DFT results

According to PBEsol+SOC, hexagonal ReB2 (uniaxially strained by +2% along [1-100], zero transverse strain) has a density of states within about 0.2 eV of the Fermi energy of 0.219 states/eV per atom.

At the GGA-PBEsol level, the platinum silicide PtSi (space group P213) shows a density of states within about 0.2 eV of the Fermi energy of 0.228 states/eV per atom.

At the DFT-LDA level, the lithium lead germanide LiPbGe (space group P63/mmc) (remark: doubtful) shows a density of states within about 0.2 eV of the Fermi energy of 0.392 states/eV per atom.

According to r²SCAN, a 2D slab of molybdenum tin sulfide MoSnS4 has a density of states within about 0.2 eV of the Fermi energy of 0.376 states/eV per atom.

According to GGA-PBEsol, NiC3Sb4 (space group I-42m) (at a pressure of 4 GPa) has a density of states within about 0.2 eV of the Fermi energy of 0.127 states/eV per atom.

At the SCAN level, B2 RhAl (space group Pm-3m) (remark: doubtful) shows a density of states within about 0.2 eV of the Fermi energy of 0.221 states/eV per atom.

At the GGA-PBEsol level, the lithium iron copper oxide Li2FeCuO4 (space group I-4m2) (uniaxially strained by -1.5% along [001], zero transverse strain) shows a density of states within about 0.2 eV of the Fermi energy of 0.579 states/eV per atom, a spin polarization ratio near the Fermi energy of -27.66 %, a highest spin magnetic moment among all atomic sites of 2.783 μB, an E_strain of 1.295 meV/atom and a tension-positive uniaxial stress of -2.278 GPa.

At the r²SCAN level, the hafnium zirconium nitride Hf4ZrN5 (space group Immm) (+1.5% equibiaxial strain in (001)) shows a density of states within about 0.2 eV of the Fermi energy of 0.286 states/eV per atom and an average of the two in-plane principal stresses (tension taken as positive) of 7.641 GPa.

At the GGA-PBEsol level, the W-Mo-Rh compound WMoRh6 (space group P-6m2) shows a density of states within about 0.2 eV of the Fermi energy of 0.776 states/eV per atom.

According to GGA-PBEsol, the lithium aluminum gallium arsenide Li2AlGa2As (space group P3m1) (+3% equibiaxial strain in (10-10)) has a density of states within about 0.2 eV of the Fermi energy of 0.208 states/eV per atom and an average of the two in-plane principal stresses (tension taken as positive) of 2.508 GPa.

At the GGA-PBE level, the Pt-Ni-Al compound PtNi3Al4 (space group R3) (remark: doubtful) shows a density of states within about 0.2 eV of the Fermi energy of 0.259 states/eV per atom.

At the revTPSS level, the zirconium molybdenum nitride ZrMo3N4 (space group P-3m1) (at a pressure of 12 GPa) shows a density of states within about 0.2 eV of the Fermi energy of 0.364 states/eV per atom.

According to rSCAN, the Ti-Pd-Zn compound Ti2PdZn (space group P4/mmm) (+2% equibiaxial strain in (001)) has a density of states within about 0.2 eV of the Fermi energy of 1.006 states/eV per atom, a Fermi-surface average of v_F of 3.030 10⁵ m/s and an average of the two in-plane principal stresses (tension taken as positive) of 1.749 GPa.

According to GGA-PBEsol, the Mo-Ag compound MoAg (space group R-3m) has a density of states within about 0.2 eV of the Fermi energy of 0.753 states/eV per atom and a Fermi-surface average of v_F of 5.921 10⁵ m/s.

According to r²SCAN, the zirconium nickel silicide ZrNiSi2 (space group Pmn21) (+1.6% equibiaxial strain in (001)) has a density of states within about 0.2 eV of the Fermi energy of 0.258 states/eV per atom.

At the r2SCAN+D3(BJ) level, the Ag-In-Sn compound Ag5In4Sn (space group Cm) (+2% equibiaxial strain in (010)) shows a density of states within about 0.2 eV of the Fermi energy of 0.316 states/eV per atom.

At the GGA-PBEsol level, the cobalt nickel silicide Co2NiSi6 (space group Immm) (+0.5% [001] uniaxial strain) shows a density of states within about 0.2 eV of the Fermi energy of 0.234 states/eV per atom, an E_strain of 0.225 meV/atom and a tension-positive uniaxial stress of 1.175 GPa.

At the GGA-PBEsol level, the hafnium tantalum silicide HfTaSi4 (space group Amm2) (in the unit cell of TiTaSi4) shows a density of states within about 0.2 eV of the Fermi energy of 0.389 states/eV per atom.

According to r²SCAN, Si5C4Ge (space group I-4m2) (+1.5% uniaxial strain along [001], other dimensions held) has a density of states within about 0.2 eV of the Fermi energy of 0.144 states/eV per atom, an E_strain of 2.779 meV/atom and a tension-positive uniaxial stress of 5.108 GPa.

According to DFT-LDA, Mo (space group P63/mmc) has a density of states within about 0.2 eV of the Fermi energy of 1.327 states/eV per atom and a Fermi-surface average of v_F of 5.091 10⁵ m/s.

At the GGA-PBEsol level, CrB-type MoB shows a density of states within about 0.2 eV of the Fermi energy of 0.457 states/eV per atom and a Fermi-surface average of v_F of 5.670 10⁵ m/s.

According to GGA-PBE, the lanthanum titanium iron oxide La2TiFeO6 (space group R-3) (+1% equibiaxial strain in (0001)) has a density of states within about 0.2 eV of the Fermi energy of 0.272 states/eV per atom, a spin polarization ratio near the Fermi energy of -100 % and a highest spin magnetic moment among all atomic sites of 3.374 μB.

At the GGA-PBE level, the molybdenum vanadium nitride Mo2VN3 (space group P-3m1) (at a pressure of 1.5 GPa) shows a density of states within about 0.2 eV of the Fermi energy of 0.682 states/eV per atom.

According to PW91, the Co-Ni-Sn compound Co2NiSn (space group F-43m) has a density of states within about 0.2 eV of the Fermi energy of 1.537 states/eV per atom, a Fermi-surface average of v_F of 1.764 10⁵ m/s, a spin polarization ratio near the Fermi energy of -69.09 % and a highest spin magnetic moment among all atomic sites of 1.455 μB.

At the GGA-PBEsol level, the potassium mercury tin chloride K2HgSnCl6 (space group P4/mmm) shows a density of states within about 0.2 eV of the Fermi energy of 0.079 states/eV per atom.

At the GGA-PBEsol level, the iron cobalt nickel boride Fe2CoNiB4 (space group Pm) (+2% equibiaxial strain in (010)) shows a density of states within about 0.2 eV of the Fermi energy of 0.446 states/eV per atom, a spin polarization ratio near the Fermi energy of -48.04 %, a highest spin magnetic moment among all atomic sites of 0.808 μB and an average of the two in-plane principal stresses (tension taken as positive) of 7.918 GPa.

According to AM05, Nb2CoCu (space group P4/mmm) has a density of states within about 0.2 eV of the Fermi energy of 0.917 states/eV per atom, a Fermi-surface average of v_F of 3.202 10⁵ m/s, a spin polarization ratio near the Fermi energy of 5.44 % and a highest spin magnetic moment among all atomic sites of 1.243 μB.

At the DFT-LDA level, the titanium cobalt aluminum nitride Ti4CoAlN2 (space group P-6m2) (at a pressure of 3 GPa) shows a density of states within about 0.2 eV of the Fermi energy of 0.726 states/eV per atom.

According to r2SCAN+rVV10, the Pt-Ag-Cu compound Pt2AgCu3 (space group Pm) has a density of states within about 0.2 eV of the Fermi energy of 0.341 states/eV per atom.

According to r2SCAN+rVV10, the Nb-Cr-Pb compound NbCrPb (space group P-62m) has a density of states within about 0.2 eV of the Fermi energy of 0.653 states/eV per atom, a spin polarization ratio near the Fermi energy of -23.21 % and a highest spin magnetic moment among all atomic sites of 3.264 μB.

According to PW91, SiC (space group P63/mmc) (-1% [11-20] uniaxial strain) has a density of states within about 0.2 eV of the Fermi energy of 0.115 states/eV per atom.

According to revTPSS, the Ti-Ag-Cu compound Ti2AgCu (space group P4mm) has a density of states within about 0.2 eV of the Fermi energy of 0.579 states/eV per atom and a Fermi-surface average of v_F of 3.720 10⁵ m/s.